Within r²SCAN+rVV10, the hexagonal HfB₂(101̄1)/rock-salt MgO(100) interface is found to have a shortest nearest-neighbor distance across the interface of 2.28 Å and an interface dipole of 1.81 eV.
Within r²SCAN, Rh₂Si in contact with SiGe(110) is found to have a specific interface energy γ_i of 0.403 J/m².
tetragonal LaOCl(001)/SnSe(010) [Cmcm] was studied in r²SCAN+rVV10 with HSE06 band edges, where its VBO (LaOCl − SnSe) equals -3.84 eV and its CBO (LaOCl − SnSe) equals 1.27 eV.
the 2D heterostructure MoS₂/MoTeSe was studied in r²SCAN+rVV10 with HSE06 band edges, where its CBO (MoS₂ − MoTeSe) equals 0.0223 eV.
Within r²SCAN+rVV10, SrCdSbF (#129) is found to have a shear elastic modulus of 24 GPa and an E-modulus of 63 GPa.
Within r²SCAN+rVV10, the hcp Os(101̄1)/hexagonal AlN(112̄0) interface (remark: this method failed a lab check: work of separation) is found to have an interface separation energy of 2.85 J/m².
Within r²SCAN+rVV10, the orthorhombic Mo₂C(010)/hexagonal Ru₇B₃(101̄0) interface is found to have an interface separation energy of 5.07 J/m², a shortest nearest-neighbor distance across the interface of 2.00 Å and a work function of Mo₂C minus that of Ru₇B₃ of -0.412 eV.
rock-salt KH(110)/cubic GaN(110) was studied in r²SCAN+rVV10 with HSE06 band edges, where its VBO (KH − GaN) equals -1.27 eV and its CBO (KH − GaN) equals 0.236 eV.
Within r²SCAN+rVV10, the 1T-PdTe₂(0001)/ε-ZnO₂H₂(001) interface (remark: this method failed a lab check: work of separation) is found to have an interface separation energy of 0.410 J/m².
an a-LaLuO₃ gate dielectric on 4H-SiC was studied in r²SCAN (remark: a learned potential made the glass), where its insulator density equals 7.51 g/cm3 and its gate dielectric optical permittivity ε_opt equals 3.97.
Within r²SCAN+rVV10, the rhombohedral AlF₃(101̄4)/cubic Ge(110) interface is found to have an interface separation energy of 0.607 J/m², a shortest nearest-neighbor distance across the interface of 2.10 Å and an interface dipole of 2.15 eV.
the β-Al₀.₂₅In₀.₅Ga₁.₂₅O₃/β-Al₀.₅In₀.₂₅Ga₁.₂₅O₃ interface, (010) orientation, at the in-plane lattice constant of β-Al₀.₂₅In₀.₂₅Ga₁.₅O₃ was studied in a dielectric-dependent hybrid + spin-orbit coupling, where its CBO (β-Al₀.₅In₀.₂₅Ga₁.₂₅O₃ − β-Al₀.₂₅In₀.₅Ga₁.₂₅O₃) equals 0.486 eV, its calculated band gap E_g of β-Al₀.₂₅In₀.₅Ga₁.₂₅O₃ equals 4.57 eV and its calculated band gap E_g of β-Al₀.₅In₀.₂₅Ga₁.₂₅O₃ equals 5.11 eV.
Within r²SCAN+rVV10 with HSE06 band edges, the monoclinic Pd₅B₂(201)/tetragonal TeO₂(101) contact (remark: this method failed a lab check: a barrier's change between two metals on one substrate) is found to have an electron barrier height of 1.87 eV and a hole barrier height of 2.25 eV.
Within r²SCAN, Al in contact with Si(111) is found to have a specific interface energy γ_i of 0.899 J/m².
Within r²SCAN+rVV10, the cubic CuI(110)/cuprite Cu₂O(110) interface is found to have a shortest nearest-neighbor distance across the interface of 1.94 Å.
P63mc PbI2(0001) [4H polytype] on P41212 TeO2(110), fit 2 was studied in r²SCAN+rVV10 with HSE06 band edges, where its VBO (PbI₂ − TeO₂) equals -0.369 eV and its CBO (PbI₂ − TeO₂) equals -2.30 eV.
Within r²SCAN+rVV10, the D03 LaMg₃(111)/tetragonal MgF₂(101) interface, coincidence cell 2 (remark: this method failed a lab check: work of separation) is found to have an interface separation energy of 0.872 J/m².
Nb2PS (Pmm2) was studied in r²SCAN (remark: the crystal is unstable), where its energy liberated by reaction with solid Al equals 0.97 eV per Al atom.
Within r²SCAN+rVV10 with HSE06 band edges, R3m BaTiO3(11-20) on Pnnm InS(010) is found to have a VBO (BaTiO₃ − InS) of -2.50 eV and a CBO (BaTiO₃ − InS) of -0.721 eV.
Within r²SCAN+rVV10 with HSE06 band edges, Fm-3m CaO(100) on F-43m AlP(100) is found to have a VBO (CaO − AlP) of -2.41 eV and a CBO (CaO − AlP) of 0.635 eV.
Within r²SCAN+rVV10, the cubic Nb₃Pt(110)/orthorhombic MgSiN₂(010) interface, coincidence cell 2 is found to have a shortest nearest-neighbor distance across the interface of 2.01 Å and an interface dipole of 0.660 eV.
monoclinic V₂O₅(001)/hexagonal MoTe₂(0001) was studied in r²SCAN+rVV10 with HSE06 band edges, where its VBO (V₂O₅ − MoTe₂) equals -2.23 eV and its CBO (V₂O₅ − MoTe₂) equals -0.608 eV.
Within r²SCAN+rVV10, the tetragonal BiOCl(001)/tetragonal BiOF(001) interface is found to have an interface separation energy of 0.373 J/m², a shortest nearest-neighbor distance across the interface of 3.31 Å and an interface dipole of -0.0372 eV.
Within r²SCAN, Y₅Ge₃ in contact with Si(111) is found to have a specific interface energy γ_i of 0.160 J/m².
the hexagonal Co(0001)/fluorite-type HgF₂(111) interface was studied in r²SCAN+rVV10, where its shortest nearest-neighbor distance across the interface equals 2.02 Å and its interface dipole equals -1.38 eV.
Within r²SCAN+rVV10, the C15 NdPt₂(110)/orthorhombic CoGe₂(201) interface is found to have an interface separation energy of 2.89 J/m², a shortest nearest-neighbor distance across the interface of 2.50 Å and a work function of NdPt₂ minus that of CoGe₂ of -1.07 eV.
Within r²SCAN+rVV10, I-4 Zr3Te(100) on F-43m ZnS(110) is found to have a shortest nearest-neighbor distance across the interface of 2.44 Å and an interface dipole of -1.69 eV.
the hexagonal AlB₂(101̄2)/tetragonal GeO₂(110) contact was studied in r²SCAN+rVV10 with HSE06 band edges (remark: this method failed a lab check: a barrier's change between two metals on one substrate), where its electron barrier height equals 0.538 eV and its hole barrier height equals 3.21 eV.
Within r²SCAN, Ti₃P(150) surface (#82) is found to have a workfunction of 3.59 eV.
TiO₂(110) [P4₂/mnm]/tetragonal ScVO₄(100) was studied in r²SCAN+rVV10 with HSE06 band edges, where its VBO (TiO₂ − ScVO₄) equals 0.680 eV and its CBO (TiO₂ − ScVO₄) equals -0.0847 eV.
P-3m1 PtSe2(0001) on P63mc GaN(10-10), fit 3 was studied in r²SCAN+rVV10 (remark: this method failed a lab check: work of separation), where its interface separation energy equals 0.523 J/m².
Within r²SCAN+rVV10, the cubic KCl(100)/cubic CdSe(100) interface is found to have an interface separation energy of 0.373 J/m², a shortest nearest-neighbor distance across the interface of 2.79 Å and an interface dipole of -1.21 eV.